First-principles data

r2SCAN meta-GGA run on Sr3CaCu2O6 (Cm) finished: elastic stiffness constant C46 = 9.3 GPa
r2SCAN meta-GGA run on Mg2Pt (I4/mcm) finished: elastic stiffness constant C11 = 116 GPa, elastic stiffness constant C12 = 75.6 GPa, elastic stiffness constant C13 = 28.2 GPa, elastic stiffness constant C33 = 190 GPa, elastic stiffness constant C44 = 39.1 GPa, elastic stiffness constant C66 = 64.0 GPa